Calculated properties

Crystal; Space group; Functional; Remark; Formation energy from the elements [eV per atom]; measured
CaInO6I; P312, no. 149; DFT-PBEsol; -; -1.5; -
Ti4Pt4GeSi3; I-42m, no. 121; SCAN; doubtful: it includes the strain energy of another functional's geometry; -1.2; -
scandium indium gallium nitride ScInGaN3; P3m1, no. 156; DFT-PBEsol; -; -0.7; -
intermetallic CaLaPdZn; Amm2, no. 38; TPSS; doubtful: it includes the strain energy of another functional's geometry; -0.5; -
lithium lutetium bismuth telluride Li2LuBiTe4; P2/m, no. 10; SCAN; doubtful: it includes the strain energy of another functional's geometry; -0.9; -
In2AlGa3P4Sb2; Cm, no. 8; PET-OMat-S (machine-learned potential); -; -0.2; -
intermetallic MgIr2ZnGa2; P-3m1, no. 164; hybrid DFT (HSE06); -; -0.4; -
Rh2Cu3; I4/mmm; WC; doubtful: it includes the strain energy of another functional's geometry; 0.1; -
zinc molybdenum tungsten sulfide Zn2MoWS8; P2, no. 3; r²SCAN+rVV10+SOC; -; -0.5; -
intermetallic MgZr4Zn; P4/mmm, no. 123; DFT (r2SCAN); -; -0.1; -
P8SeS3; Cm, no. 8; rVV10; -; -0.1; -
intermetallic BaAu2; P6/mmm, no. 191; hybrid DFT (HSE06); -; -0.7; -
B5P3AsSb; R3m, no. 160; PET-OMat-S (machine-learned potential); -; -0.1; -
intermetallic Au3InAl2; P4/mmm, no. 123; DFT-PBEsol; -; -0.2; -
titanium silver antimonide Ti6AgSb2; P-62m, no. 189; DFT-PBEsol; -; -0.3; -
hafnium zirconium titanium nitride HfZr3Ti2N6; P-3m1, no. 164; vdW-DF-cx; doubtful: it includes the strain energy of another functional's geometry; -2.2; -
Zr6CuGa; Pm-3; DFT-PBEsol; -; -0.2; -
calcium silver telluride CaAg2Te2; P-3m1, no. 164; PET-OMAD-S+D3(BJ) (machine-learned potential); -; -0.6; -
intermetallic MoNiCu2; P4mm, no. 99; DFT (r2SCAN); -; 0.1; -
RuPdSi2; P4/mmm; hybrid DFT (HSE06); doubtful: it includes the strain energy of another functional's geometry; -0.5; -
LaIrCo2; C2/m; DFT-PBEsol; doubtful: it relaxed to a cell whose proportions differ from the given one's by over 8%; -0.2; -
Pt3S4O2; R3, no. 146; SevenNet-0+D3(BJ) (machine-learned potential); -; -0.3; -
Sr4SbBiO; I4mm; DFT (r2SCAN); -; -1.8; -
intermetallic TaIrPdNi; I-4m2, no. 119; MACE-MPA-0 (machine-learned potential); -; -0.4; -
Hf2Nb2CN3; Pmmm, no. 47; OFR2; -; -1.5; -
hafnium zirconium niobium nitride HfZr2NbN4; Pmmm, no. 47; DFT-PBEsol; -; -1.8; -
lithium nickel antimonide LiNi4Sb; F-43m, no. 216; DFT-PBEsol; -; -0.1; -
potassium rhodium phosphide KRh2P2; I4/mmm, no. 139; hybrid DFT (HSE06); -; -0.9; -
Mg4HgS2Se3; R3m, no. 160; PET-OMAD-S (machine-learned potential); -; -1.1; -
Cu3Al; P63/mmc; rSCAN; doubtful: it includes the strain energy of another functional's geometry; -0.2; Cu3Al (phase not stated): formation enthalpy -16.8 kcal/mol (298 K)
CdZn4STe4; Imm2, no. 44; DFT (r2SCAN); -; -0.6; -
nickel palladium silicide Ni7PdSi4; I-42m, no. 121; mBEEF; -; -0.4; -